Computed values

the 180° domain wall on (010) in polar orthorhombic (Pca21) Hf0.750Ce0.250O2 (with the tetragonal pattern reversed and the polar layers in register, which is locally Pbca, one random arrangement of 168 sites) was studied in PBEsol on r2SCAN+rVV10 geometries (remark: not checked against measurements), where its EDW equals -8 mJ/m². An F atom (in F5W; bonded to W, and to Mg of the surface; one of 3 alike) of the adsorbed product of the step WF6 → WF5* + F* on bare MgO(100) (coverage 0.71 per nm²) was studied in PBEsol ΔSCF on r2SCAN+rVV10 geometries (remark: not checked against measurements; the product may have lower forms), where its F 1s binding energy shift relative to F bonded to W in gas-phase WF6 equals -3.93 eV. Within RPBE//rev-vdW-DF2, the reaction Al(CH3CH(CH2)CH3)2(EtCp)* → Al(CH3CH(CH2)CH3)(EtCp)* + CH3CH(CH2)CH3* on Al/Co-terminated CoAl(110) (remark: the program warned about an electronic state; an adsorbate's ring lies on the surface, and has nearly left its metal) is found to have an intrinsic activation energy of the surface step, from the adsorbed reactant of 0.26 eV. F/Cu(100) with 11.8 F atoms nm⁻² adsorbed on the originally clean surface (1.01 nm² cell) was studied in r2SCAN+rVV10 (remark: a rebuilt layer, which a real surface needn't reach), where its pre-modification mean Bader charge of surface Cu that becomes bonded to 3 added F equals -0.02 e, its mean QTAIM (Bader) atomic charge of surface Cu in the modified surface, 3 added F attached equals 0.47 e, its mean Cu–Cu back-bond length before modification, for back bonds that stay intact, surface Cu bonded to 3 of the added F equals 2.499 angstrom and its average backbond length to Cu after the modification for surface Cu bound to 3 of the added F (intact backbonds only) equals 2.527 angstrom. rutile GeO2 (P42/mnm) with Ti on 2.08% of the Ge sites (7.5×10²⁰ cm⁻³) (periodic array of neutral dopants, at the undoped r2SCAN lattice, no spin-orbit coupling) was studied in LAK on r2SCAN geometries (remark: not checked against measurements), where its no. of free carriers per dopant (host conduction or valence band) equals 0.00. An O atom (bonded to 1 In, 1 Ga and 1 Zn; 3.92 Å from the defect) at an O vacancy (charge 0; the missing O was bonded to 1 In and 2 Ga; nearest metals Ga at 1.6 Å, Ga at 1.6 Å, In at 2.9 Å, Ga at 3.1 Å and Zn at 3.1 Å) in amorphous phase of In-Ga-Zn-O with 1:2:1 cation stoichiometry was studied in LAK on r2SCAN geometries (remark: such values missed their lab check; a learned potential made the glass), where its ¹⁷O C_Q equals -4.50 MHz. Within optB88-vdW//rev-vdW-DF2, the SiHCl3* → SiHCl2* + Cl* step on TaSi2(10-12) with Si termination and 7.9 Cl per nm² preadsorbed (1.53 nm² cell) (remark: the same calculation in rev-vdW-DF2 missed its lab check on clean surfaces' barriers; the layer has a lower arrangement that the search missed; the surface itself rearranges; counts from the reactant's rearranged layer; the top may be too high, as its layer is in a higher form than the reactant's; may include a further rebuilding of the surface) is found to have an energy of the activated complex relative to the reactant in the gas phase of 1.42 eV. Interstitial Pt in Ge4Se3S (space group P-1) (an ordered alloy) was studied in hybrid DFT (HSE06) (remark: a lower state may be missing; a further charge may be stable; a charge may not be stable; this method missed its lab check), where its highest thermodynamically stable charge state equals 2 e and its lowest thermodynamically stable charge state equals 0.00 e. A Si atom (in C6H18ClSb2Si2; bonded to 3 C and Sb; one of 2 alike) of the adsorbed product of the step O-SbCl2* + Sb(SiMe3)3 → O-SbCl(Sb(SiMe3)2)* + SiMe3Cl (earlier: SbCl3 binds at O-H and loses Cl as HCl) on (101)-oriented α-cristobalite SiO2 with a single-silanol surface concentration of 4.9 × 10¹⁴ cm⁻² (coverage 0.61 per nm²) was studied in r2SCAN on r2SCAN+rVV10 geometries (remark: the product may have lower forms; less sure, as electrons probably drifted into a level that the hole pulls down), where its Bader charge of Si with the core hole (hole charge included) equals 1.28 e and its number of electrons gained by the adsorbate on core-hole formation from Bader analysis, which overestimates the charge transfer equals 0.09. Ga_Si–Sn_Si in diamond cubic Si (in its lowest form at each charge) was studied in hybrid DFT (HSE06) (remark: one charge would lose its carrier to a band), where its (+1/0) donor level above the valence band equals -0.10 eV, its linear pressure coefficient of ε(+1/0) − E_VBM equals -3 meV/GPa and its pressure coefficient of the depth of the (+1/0) charge transition level below the conduction band edge equals -15 meV/GPa. F_O–La_Zr in baddeleyite (ZrO2) (in its lowest form at each charge) was studied in hybrid DFT (HSE06) (remark: not checked against measurements), where its relaxation volume in charge state 0 equals 14.3 Å³, its dE_f/dε for biaxial strain in the (001) plane, tension positive, q = 0 equals -247 meV/% and its strain coefficient of the formation energy for uniaxial stress along [100], tension positive, charge state q = 0 equals -92 meV/%. Within optB88-vdW on rev-vdW-DF2 geometries, an ordered monolayer of the amine C18H39N (R-NH2 → RNH2*, R = octadecyl) on uncoated NiAl(110) substrate (4.33 molecules per nm², 1 per cell) (remark: not checked against measurements; noisy by about 0.05 eV) is found to have a WF of the uncoated surface of 4.92 eV.